bare Cu(111) surface, reaction Ta(NMe2)5 → C10H29N5Ta* + H* (by C-H scission; Ta(NMe2)5 = pentakis(dimethylamido)tantalum) at a full inhibitor layer of acetylacetone (enol) (bound by Hacac → C5H7O2* + ½ H2; 2.7 per nm²), in-plane cell area 1.48 nm² | r2SCAN+rVV10 (remark: an unconfirmed saddle; the inhibitors move aside, over an unknown barrier) | d<sub>TS</sub>(C–H), reacting atoms: 1.94 angstrom | d<sub>TS</sub>(H–Cu), reacting atoms: 1.75 angstrom | d<sub>TS</sub>(C–Cu), reacting atoms: 3.17 angstrom
appearance of O⁺ from gaseous HCOCl under electron impact (co-products: CHCl + 2 e⁻) | r2SCAN-D4//ωB97X-D3(BJ) (remark: not checked against measurements; a ground state's spin is unsure) | thermochemical threshold E<sub>th</sub>(0 K): 21.47 eV
amorphous HfO2 between TiN(001) electrodes with 5.2 more O per nm², Ti atom (bonded to 5 N at 1.97 to 2.14 Å; 2.3 Å from the defect's centre; in the electrode's outer plane) at an O vacancy (2.1 Å into the amorphous HfO2 from the electrode's outer plane) in a stack | PBEsol ΔSCF on r2SCAN geometries (remark: atoms' shifts narrowly missed their lab check; one small model of the interface; the stack has a lower, rebuilt form; includes a wider rearrangement of the stack; atoms move off their sites) | XPS binding energy of Ti 2p3/2 with respect to the Fermi level, calibrated to a single experimental line: 455.80 eV | Ti 2p XPS peak shift on the binding-energy scale, measured from the mean position inside the defect-free electrode: 0.29 eV | initial-state (IS) core-level shift ΔE<sub>IS</sub> of Ti 2p, with the mean binding energy inside the electrode of the defect-free system taken as zero: 0.33 eV | final-state contribution to the Ti 2p core-level shift relative to the mean line inside the electrode without the defect: -0.04 eV
In-Ga-Zn oxide (amorphous, 2:2:1 metal atomic ratio), Ga atom (bonded to 4 O; 3.14 Å from the defect) at interstitial H (charge +1; as a hydroxyl; nearest metals Ga at 2.4 Å, Ga at 2.4 Å, In at 2.9 Å, In at 3.1 Å and Ga at 3.1 Å) | HSE06 on r2SCAN geometries (remark: such values missed their lab check; a learned potential made the glass) | ⁷¹Ga NMR quadrupolar coupling parameter C_Q: 18.7 MHz
Sc at the Σ5 (310)[001] symmetric tilt grain boundary in bcc Mo, most stable site, one solute atom per 0.78 nm² | r2SCAN meta-GGA | distance between the scandium solute and its closest molybdenum neighbor: 2.70 angstrom | Bader charge of the Sc solute: 1.38 e | Voronoi volume V<sub>V</sub> of solute Sc: 18.4 Å3
surface dissociation step HCO* + * → CH* + O* on N/Ti-terminated TiN(100) | rev-vdW-DF2 (remark: not checked against measurements) | reaction energy with each species adsorbed separately: 0.01 eV
single Cu adatom on one layer of pseudomorphic Pt on Ir(111) | transition-state theory on r2SCAN+rVV10 (remark: not checked against measurements; the added element's arrangement is assumed) | per-path rate constant for hopping in the lowest-barrier direction at 25 °C: 2.7e+09 s⁻¹ | per-path rate constant for hopping in the lowest-barrier direction at 100 °C: 1.1e+10 s⁻¹ | per-path rate constant for hopping in the lowest-barrier direction at 250 °C: 5e+10 s⁻¹
amorphous Si3N4 with 4.3 NH2 and 4.3 NH per nm², reaction NH2* + PhSH → SPh* + NH3 (PhSH = benzenethiol), 1.16 nm² cell, gas at 10 Pa | transition-state theory on HSE06-D3(BJ)//r2SCAN+rVV10 (remark: r2SCAN+rVV10 missed its lab check on sticking probabilities; a lower path may exist; its edge-sharing tetrahedra may be unusually reactive; one patch of a glass that a learned potential made; the slab has a lower form) | activation energy for reaction out of the adsorbed state from the Arrhenius equation at 250 °C: 1.06 eV | log10[k(250 °C)/s⁻¹] for the adsorbed precursor state reacting: 1.8 | log10(k_−1/s⁻¹) for the reverse step at 250 °C: 5.8 | log10 of the reactive uptake coefficient at 250 °C: -7.1
clean C54-type TiSi<sub>2</sub>(001) in comparison with amorphous SiO<sub>2</sub> at a surface OH concentration of 4.1 per nm², initial uptake of MoCl5 after the inhibitor trimethoxy(propyl)silane (100 Pa; a full layer wherever it stays), P<sub>prec</sub> = 10 Pa | transition-state theory on r2SCAN+rVV10 (no better than guessing on published processes) (remark: this method missed its lab check on sticking probabilities; first steps on ideal surfaces, not a film's selectivity; one patch of a glass that a learned potential made; the slab has a lower form; this approach missed its lab check on selectivity; uptake on SiO2 may be too low; uptake on TiSi2(001) is rough) | log₁₀ of the uptake-rate ratio of TiSi<sub>2</sub>(001) to SiO<sub>2</sub> at 250 °C: 1.0 | log₁₀ of the uptake-rate ratio of TiSi<sub>2</sub>(001) to SiO<sub>2</sub> at 400 °C: 1.8 | log₁₀ of the uptake-rate ratio of TiSi<sub>2</sub>(001) to SiO<sub>2</sub> at 550 °C: 2.2
amorphous In-Zn oxide (In:Zn = 1:3), O atom (bonded to 3 In and 1 Zn; 3.90 Å from the defect) at interstitial H (charge +1; as a hydroxyl; nearest metals Zn at 2.5 Å, In at 2.6 Å, Zn at 2.6 Å, Zn at 2.6 Å and Zn at 2.6 Å) | HSE06 on r2SCAN geometries (remark: such values missed their lab check; a learned potential made the glass; the sign means little, as η is near 1) | ¹⁷O quadrupolar coupling constant C_Q: -1.92 MHz
otherwise H-terminated Si(001)-(2×1), reaction Cl* + H* → HCl(g) (recombinative desorption) at neighbouring atoms of two dimers in one row (Si-Cl and C-H), in-plane supercell area 2.36 nm² | r2SCAN+rVV10 (remark: other bonds change too; the surface rearranged as it relaxed) | change in the reaction energy on including ZPE, with the products fully separated: -0.17 eV
cubic indium oxide, Ga-for-In substitution next to a missing In atom, charge state -3, on the In site with 6 O neighbors at 2.18 Å and the In site with 6 O neighbors at 2.13–2.23 Å | r2SCAN meta-GGA (remark: such values missed their lab check) | initial-state O 1s core-level shift ΔE<sub>B</sub> with respect to the perfect crystal for the atom at 3.3 Å from the defect centre: -1.78 eV | initial-state O 1s core-level shift ΔE<sub>B</sub> with respect to the perfect crystal for the atom at 3.7 Å from the defect centre: -0.80 eV | initial-state O 1s core-level shift ΔE<sub>B</sub> with respect to the perfect crystal for the atom at 3.8 Å from the defect centre: -0.81 eV | initial-state O 1s core-level shift ΔE<sub>B</sub> with respect to the perfect crystal for the atom at 4.3 Å from the defect centre: -1.82 eV